DFT results

According to r2SCAN, a Ga atom (bonded to 4 O; 3.67 Å from the defect) at an O vacancy (charge 0; the missing O was bonded to 2 Ga and 1 Zn; nearest metals Ga at 1.6 Å, Ga at 1.7 Å, Zn at 1.8 Å, Ga at 3.7 Å and Zn at 3.9 Å) in amorphous InGaZnO_x (In/Ga/Zn molar ratio 1/3/2) (remark: not checked against measurements; a learned potential made the glass; with the core hole its sign may differ) has an initial-state Ga 1s core-level shift (CLS) from the mean Ga binding energy in the defect-free film of -0.19 eV and a defect-induced initial-state shift in the Ga 1s binding energy of the same atom of -0.04 eV. At the r2SCAN level, a Ga atom (bonded to 5 O; 3.20 Å from the defect) at an O vacancy holding two H (charge 0; as two H on metals; the missing O was bonded to 3 Ga; nearest metals Ga at 1.7 Å, Ga at 1.9 Å, Ga at 2.1 Å, Ga at 2.9 Å and Ga at 3.2 Å) in amorphous Ga2O3 (remark: not checked against measurements; a learned potential made the glass; with the core hole its sign may differ) shows an initial-state Ga 1s core-level shift (CLS) from the mean Ga binding energy in the defect-free film of -0.12 eV and a defect-induced initial-state shift in the Ga 1s binding energy of the same atom of 0.15 eV. According to r2SCAN, a Ga atom (with a share of the trapped electrons; neighbours O at 1.84, 1.88 and 1.96 Å; nearest metal Zn at 2.66 Å; 1.52 Å from the defect) at an O vacancy (charge 0; the missing O was bonded to 1 In, 1 Ga and 2 Zn; nearest metals Ga at 1.5 Å, Zn at 1.7 Å, In at 2.3 Å, Zn at 2.6 Å and Zn at 3.3 Å) in amorphous InGaZnO4 (remark: not checked against measurements; a learned potential made the glass; with the core hole its sign may differ) has an initial-state Ga 1s core-level shift (CLS) from the mean Ga binding energy in the defect-free film of -0.07 eV and a defect-induced initial-state shift in the Ga 1s binding energy of the same atom of 0.06 eV. At the r2SCAN level, a Ga atom (bonded to 4 O; 3.25 Å from the defect) at an O vacancy (charge +2; the missing O was bonded to 3 In; nearest metals In at 1.9 Å, In at 2.3 Å, In at 2.4 Å, In at 3.1 Å and Ga at 3.2 Å) in amorphous In-Ga mixed oxide with a molar In-to-Ga ratio of 1:1 (remark: not checked against measurements; a learned potential made the glass; without the cell's charged background, about 0.2 eV higher per unit of positive charge; with the core hole its sign may differ) shows an initial-state Ga 1s core-level shift (CLS) from the mean Ga binding energy in the defect-free film of -0.11 eV and a defect-induced initial-state shift in the Ga 1s binding energy of the same atom of 0.10 eV. At the r2SCAN level, a Ga atom (bonded to 4 O; 3.52 Å from the defect) at an O vacancy holding one H (charge +1; as H on metal; the missing O was bonded to 3 Ga; nearest metals Ga at 1.7 Å, Ga at 1.8 Å, Ga at 2.2 Å, Ga at 3.5 Å and Ga at 3.5 Å) in amorphous Ga-Zn mixed oxide with a molar Ga-to-Zn ratio of 5:1 (remark: not checked against measurements; a learned potential made the glass; without the cell's charged background, about 0.2 eV higher per unit of positive charge; with the core hole its sign may differ) shows an initial-state Ga 1s core-level shift (CLS) from the mean Ga binding energy in the defect-free film of -0.40 eV and a defect-induced initial-state shift in the Ga 1s binding energy of the same atom of 0.03 eV. At the r2SCAN level, a Ga atom (with a share of the trapped electrons; neighbours O at 1.84, 1.90 and 1.92 Å; nearest metal In at 2.67 Å; 1.55 Å from the defect) at an O vacancy holding one H (charge -1; as H on metal; the missing O was bonded to 2 In and 1 Ga; nearest metals Ga at 1.6 Å, In at 1.9 Å, In at 2.3 Å, In at 3.2 Å and Zn at 3.3 Å) in amorphous InGaZnO_x (In/Ga/Zn molar ratio 1/2/1) (remark: not checked against measurements; a learned potential made the glass; metals trap two of the electrons, and in HSE06 such forms are almost never as stable as charge +1; without the cell's charged background, about 0.2 eV higher per unit of positive charge; with the core hole its sign may differ) shows an initial-state Ga 1s core-level shift (CLS) from the mean Ga binding energy in the defect-free film of 0.22 eV and a defect-induced initial-state shift in the Ga 1s binding energy of the same atom of 0.16 eV. According to r2SCAN, a Ga atom (bonded to 4 O; 3.43 Å from the defect) at an O vacancy (charge 0; the missing O was bonded to 3 Ga; nearest metals Ga at 1.4 Å, Ga at 1.5 Å, Ga at 2.3 Å, Ga at 2.7 Å and Ga at 3.4 Å) in amorphous In-Ga oxide (In:Ga = 1:5) (remark: not checked against measurements; a learned potential made the glass; includes a lasting rearrangement of the glass; with the core hole its sign may differ) has an initial-state Ga 1s core-level shift (CLS) from the mean Ga binding energy in the defect-free film of 0.11 eV and a defect-induced initial-state shift in the Ga 1s binding energy of the same atom of 0.25 eV. At the r2SCAN level, a Ga atom (with a share of the trapped electrons; neighbours O at 1.82, 1.88 and 1.93 Å; nearest metal Ga at 2.35 Å; 4.18 Å from the defect) at interstitial H (charge -1; as a hydroxyl; nearest metals Zn at 2.3 Å, Zn at 2.4 Å, Ga at 2.4 Å, Zn at 2.7 Å and Zn at 2.9 Å) in amorphous In-Ga-Zn oxide (In:Ga:Zn = 1:3:6) (remark: not checked against measurements; a learned potential made the glass; metals trap two of the electrons, and in HSE06 such forms are almost never as stable as charge +1; without the cell's charged background, about 0.2 eV higher per unit of positive charge; with the core hole its sign may differ) shows an initial-state Ga 1s core-level shift (CLS) from the mean Ga binding energy in the defect-free film of -0.12 eV and a defect-induced initial-state shift in the Ga 1s binding energy of the same atom of -0.15 eV. According to r2SCAN, a Ga atom (neighbours O at 1.86, 1.89, 1.89 and 1.93 Å; H at 1.82 Å; nearest metal Zn at 2.87 Å; 1.82 Å from the defect) at an O vacancy holding two H (charge +2; as one H on metal and a hydroxyl; the missing O was bonded to 1 In and 3 Zn; nearest metals Zn at 1.7 Å, Zn at 2.2 Å, Zn at 2.2 Å, In at 2.5 Å and Zn at 3.0 Å) in amorphous InGaZnO_x (In/Ga/Zn molar ratio 2/1/3) (remark: not checked against measurements; a learned potential made the glass; without the cell's charged background, about 0.2 eV higher per unit of positive charge; with the core hole its sign may differ) has an initial-state Ga 1s core-level shift (CLS) from the mean Ga binding energy in the defect-free film of 0.12 eV and a defect-induced initial-state shift in the Ga 1s binding energy of the same atom of 0.04 eV.